Simulation summary

[r2SCAN+rVV10] ScAg intermetallic, (110) slab, roughly 10 Å in thickness, outermost Sc sites occupied by Zn: density of electronic states g(E) within roughly 0.2 eV on either side of the Fermi level = 0.471 states/eV per atom
[DFT (LDA)] niobium sulfide (NbS₂) (P-3m1, #164), atomically thin sheet, 1 monolayer: density of electronic states g(E) within roughly 0.2 eV on either side of the Fermi level = 0.600 states/eV per atom